First-principles data

With r2SCAN+rVV10, we obtain for rhombohedral TaGaCoS5 [R3m, no. 160] an E_f of -0.82 eV per atom.

Calculations on orthorhombic Al3SrB [Pmmm, no. 47] with DFT (r2SCAN) yield an E_f of -0.30 eV per atom.

With r2SCAN+rVV10, we obtain for monoclinic MgZn2O5C [Cm, no. 8] (spin polarisation off) an E_f of -1.86 eV per atom.

Calculations on monoclinic WTiN3 [C2/c, no. 15] with DFT (r2SCAN) yield an E_f of -0.95 eV per atom.

Calculations on rhombohedral Bi2SiTe5 [R-3m, no. 166] with r2SCAN+rVV10 yield an E_f of -0.07 eV per atom.

With DFT (r2SCAN), we obtain for tetragonal Cu3Cr3Nb4 [P4/mmm, no. 123] an E_f of 0.35 eV per atom.

With DFT (r2SCAN), we obtain for orthorhombic AlCo2La [Pmmn, no. 59] an E_f of -0.20 eV per atom.

With DFT (r2SCAN), we obtain for SrMoSiO6 [P2/c] an E_f of -2.79 eV per atom.

Calculations on tetragonal AuPdGd2Se5 [P-4m2, no. 115] with r2SCAN+rVV10 yield an E_f of -1.22 eV per atom.

With DFT (r2SCAN), we obtain for tetragonal BiInNb3 [P4/nmm, no. 129] an E_f of -0.06 eV per atom.

Calculations on tetragonal CrAlPtSe4 [P-4m2, no. 115] with r2SCAN+rVV10 yield an E_f of -0.48 eV per atom.

With DFT (r2SCAN), we obtain for monoclinic Pr2Cd6O10 [C2/m, no. 12] an E_f of -1.80 eV per atom.

Calculations on Ta2CuB2 [C2/m] with DFT (r2SCAN) yield an E_f of -0.67 eV per atom.

With DFT (r2SCAN), we obtain for monoclinic Ru5Co2 [C2/m, no. 12] an E_f of 0.03 eV per atom.

With DFT (r2SCAN), we obtain for moganite-type AlPO4 [P2/c] an E_f of -2.86 eV per atom. Measurements on AlPO4 (α, berlinite) find a formation enthalpy of -1733.8 kJ/mol (298.15 K).

Calculations on monoclinic SnTi2O4 [P2_1, no. 4] with r2SCAN+U+rVV10 yield an E_f of -2.79 eV per atom.

With r2SCAN+rVV10, we obtain for orthorhombic Nb4GaCoTe4 [Ibam, no. 72] an E_f of -0.45 eV per atom.

With DFT (r2SCAN), we obtain for tetragonal CoFeMn2 [P4mm, no. 99] an E_f of -0.12 eV per atom.

Calculations on LaYb2N3 [P63/mmc] with DFT (r2SCAN) yield an E_f of -1.37 eV per atom.

Calculations on rhombohedral InScSe3 [R-3m, no. 166] with r2SCAN+rVV10 yield an E_f of -1.28 eV per atom.

With DFT (r2SCAN), we obtain for tetragonal Sn5Co4 [P4/mmm, no. 123] an E_f of 0.31 eV per atom.

With r2SCAN+U, we obtain for CoNbF6 [C2/c] an E_f of -2.92 eV per atom.

With r2SCAN+U, we obtain for MnGeBO5 [Pnnm] an E_f of -2.08 eV per atom.

Calculations on orthorhombic HfLaO [Pmma, no. 51] with DFT (r2SCAN) yield an E_f of -2.02 eV per atom.

Calculations on tetragonal AgCaSrF5 [P4/nmm, no. 129] with DFT (r2SCAN) yield an E_f of -3.44 eV per atom.

Calculations on In2SnO5 [Pnma] with r2SCAN+rVV10 yield an E_f of -1.85 eV per atom.

With DFT (r2SCAN), we obtain for tetragonal MoSc2O5 [P4/m, no. 83] an E_f of -3.08 eV per atom.

Calculations on hexagonal TiBaHO2 [P6_3/mmc, no. 194] (spin polarisation off) with DFT (r2SCAN) yield an E_f of -2.46 eV per atom.

Calculations on ZnAlN [P3m1] with DFT (r2SCAN) yield an E_f of -0.93 eV per atom.

Calculations on Fe4Al3 [I4/mmm] with DFT (r2SCAN) yield an E_f of -0.20 eV per atom.

With DFT (r2SCAN), we obtain for hexagonal ReNb2N3 [P-62m, no. 189] an E_f of -0.85 eV per atom.

Calculations on tetragonal Ga3AgAs2Se2 [P-4m2, no. 115] with DFT (r2SCAN) yield an E_f of -0.48 eV per atom.